## monoclinic tungsten hafnium silicide W3Hf2Si10 (C2/m), with the lattice vectors of W3Mo2Si10
revTPSS results
DOS near E_F (about ±0.4 eV): 0.256 states/eV per atom

## W2Co3Ag (R-3m)
MACE-MPA-0 (machine-learned potential) results
cell volume per atom: 13.3 Å^3/atom